Simulation summary

Within r²SCAN+rVV10, Ge4As2Te7 (R-3m) is found to have an energy separation ΔE to the next valence band of 0.31 eV.